Relaxed structures from a DFT study of the reaction O-Al(NMe2)2* + H2O → O-Al(NMe2)(OH)* + HNMe2 (co-reactant's ligand exchange; following O-H* + Al(NMe2)3 → O-Al(NMe2)2* + HNMe2; the grafted Al is bonded to one O and one OH of the surface) on α-cristobalite SiO2(101) with 4.9 single silanols per nm²

They can include metastable forms, forms that only their symmetry keeps from distorting, and reference structures, such as a clean host or a free molecule. Many lattices were held, and may come from another functional. Learned potentials proposed many of the starting structures, and made any amorphous part.

A slab (1 Al, 2 C, 22 H, 1 N, 65 O and 32 Si atoms), relaxed in r2SCAN+rVV10 with the first 40 atoms held:
123
Lattice="12.8567 0 0 -2.0524 12.6918 0 0 0 25" pbc="T T F"
H 7.08 2.814 6
H 3.353 5.987 6
H -0.375 9.16 6
H 8.755 12.333 6
H 1.73 0.184 6.474
H 10.859 3.357 6.474
H 7.132 6.53 6.474
H 3.405 9.703 6.474
O 5.86 1.102 7.332
O 2.133 4.275 7.332
O 11.262 7.448 7.332
O 7.535 10.621 7.332
Si 6.589 2.542 7.355
Si 2.862 5.715 7.355
Si -0.866 8.888 7.355
Si 8.264 12.061 7.355
Si 2.254 0.295 7.843
O 9.267 0.518 7.774
Si 11.383 3.467 7.843
O 5.539 3.691 7.774
Si 7.656 6.64 7.843
O 1.812 6.864 7.774
Si 3.929 9.813 7.843
O 10.941 10.037 7.774
O 0 2.816 7.898
O 9.129 5.989 7.898
O 5.402 9.162 7.898
O 1.675 12.335 7.898
Si 5.232 0.017 8.345
O 2.383 1.84 8.29
Si 1.505 3.19 8.345
O 11.512 5.013 8.29
Si 10.634 6.363 8.345
O 7.785 8.186 8.29
Si 6.907 9.536 8.345
O 4.058 11.358 8.29
O 7.806 2.577 8.414
O 4.078 5.75 8.414
O 0.351 8.923 8.414
O 9.481 12.096 8.414
Si 9.103 1.72 8.852
O 10.41 2.671 8.867
Si 5.379 4.894 8.853
O 6.684 5.848 8.866
Si 1.651 8.068 8.859
O 2.958 9.016 8.865
Si 10.774 11.239 8.85
O -0.774 12.188 8.87
O 5.319 0.651 9.82
O 10.67 6.991 9.828
O 6.922 10.175 9.826
O 1.536 3.768 9.854
O 10.51 10.684 10.346
O 8.887 1.159 10.351
O 5.176 4.349 10.358
O 1.447 7.532 10.371
O 1.777 11.639 11.139
Si 4.603 0.37 11.232
O 9.218 5.309 11.246
O 0.047 2.147 11.333
Si 0.904 3.531 11.317
Si 10.012 6.723 11.269
O 5.506 8.489 11.26
Si 6.281 9.914 11.278
O 3.591 1.594 11.517
O -0.077 4.774 11.636
O 8.987 7.922 11.607
O 5.258 11.1 11.653
Si 9.361 1.327 11.888
Si 5.656 4.515 11.896
Si 1.931 7.734 11.907
Si 11.051 10.823 11.862
O -0.326 10.206 11.954
O 10.828 0.677 12.083
O 7.138 3.903 12.092
O 3.406 7.111 12.108
O 9.506 2.885 12.317
O 5.761 6.07 12.345
O 2.031 9.289 12.344
Si 1.185 10.676 12.317
O -1.711 12.372 12.343
O 5.712 0.357 12.417
Si 12.361 1.06 12.403
Si 8.681 4.271 12.376
O 11.172 6.722 12.393
Si 4.952 7.466 12.396
O 7.465 9.925 12.382
O 2.046 3.474 12.458
O 8.307 0.558 12.838
Si 3.405 2.629 12.764
O 4.628 3.696 12.827
Si -0.343 5.898 12.773
Si 8.765 9.042 12.758
Si 5.003 12.217 12.802
O 0.906 6.916 12.861
O 10.065 10 12.853
O 1.245 11.477 13.69
O 12.578 1.613 13.932
O 8.971 4.904 13.855
O 5.244 8.112 13.868
H 8.689 5.814 14.02
H 4.921 9.008 14.044
O 3.3 1.788 14.114
H -0.328 2.567 14.078
O -0.589 5.154 14.205
O 8.496 8.291 14.181
O 4.795 11.459 14.214
H 11.334 5.108 14.449
H 7.563 8.285 14.434
Al 3.45 0.167 14.698
H 4.097 11.811 14.817
H 1.078 0.536 15.06
H -0.875 10.859 15.135
N 1.758 0.112 15.704
O 2.771 12.593 15.728
C -0.774 11.446 16.047
H 5.222 0.649 16.179
H 2.111 1.989 16.59
H -1.739 11.497 16.559
H -0.042 10.964 16.698
C 1.807 0.987 16.897
H 0.828 1.034 17.382
H 2.539 0.586 17.601
